B2O3 (C2/c) was studied in r²SCAN, where its compression modulus equals 51 GPa. In experiments on B2O3 (amorphous), the bulk modulus is 12.1 GPa (293 K).
ZrSmN2 (R-3m) was studied in GGA-PBEsol, where its modulus of rigidity equals 141 GPa and its modulus of elasticity in tension equals 347 GPa.
Within r²SCAN+rVV10, against HSE06's band edges, interstitial H in InAl7Sb8 (Pmn21) is found to have a donor transition level below the conduction band minimum of 1.16 eV, an acceptor level position above Ev of 0.21 eV, a min(ET − EV, EC − ET) for the deepest defect level of 0.21 eV and a ΔE_form(H_i, q = +1) at the VBM of 1.65 eV.
Within HSEsol, NbLi3Se4 (Pna21) is found to have a calculated lowest direct bandgap of 2.74 eV, a calculated Eg (with SOC) of 2.60 eV, a ρ_calc of 3.70 g/cm3 and a formation energy ΔEcp relative to the most competing phases of 93 meV per atom.
Within HSE, SrBaSF2 (I4mm) is found to have a calculated lowest direct bandgap of 4.38 eV.
HgK2SiTe4 (I-42m) was studied in r²SCAN+rVV10, where its ρ_calc equals 5.22 g/cm3, its formation energy ΔEcp relative to the most competing phases equals -21 meV per atom and its cohesive energy Ec equals 2.83 eV/atom.
Within r²SCAN, Ni2CuSe6 (Pnnm) is found to have a largest atomic magnetic moment of 1.06 μB, a magnetic polarization J of 0.00 T, a magnitude of the spin polarisation of the Fermi-level density of states of 0.00 % and an E(lowest non-FM order) − E(FM) of -46 meV per magnetic atom.
Ir2BiO6 (P-31m) was studied in r²SCAN, where its elongation of the equilibrium morphology equals 1, its flatness of the equilibrium crystal shape equals 1.8, its area-weighted mean surface energy from the Wulff construction equals 0.90 J m⁻², its energy of formation for a particle 5 nanometres in size equals -0.846 eV/atom and its sphericity Ψ of the equilibrium particle shape equals 0.88.
Within r²SCAN, LiPt3AlSi5 (Imm2) is found to have a ρ_calc of 8.41 g/cm3, a cohesive energy Ec of 5.06 eV/atom and a density of states at the Fermi energy of 0.223 per eV per atom.
Within r²SCAN+rVV10, the (10-10) surface of wurtzite AlAs (P63mc) is found to have a surface energy per unit area of 0.88 J m⁻².
Within LDA, ordered Cs0.5Li0.5BC7 (Pmmm) is found to have a ρ_calc of 2.64 g/cm3, a formation energy ΔEcp relative to the most competing phases of 32 meV per atom and a density of states at the Fermi energy of 0.03 per eV per atom.
Mg2SbBr4 (R-3m) was studied in vdW-DF3-opt2, where its ρ_calc equals 4.13 g/cm3 and its formation energy ΔEcp relative to the most competing phases equals 29 meV per atom.
Au7Pd3 (P-6) was studied in r²SCAN, where its total magnetic moment per atom equals 0.00 Bohr magnetons per atom.
PtMg2Li (Fm-3m) was studied in r²SCAN, where its formation energy from the elements equals -0.65 eV/atom.
Within r²SCAN, Zn4Ge5P6Te (F-43m) is found to have a total magnetic moment per atom of 0.00 Bohr magnetons per atom.
Within r²SCAN, Nb4Na3O8 (P-6m2) is found to have a compression modulus of 103 GPa.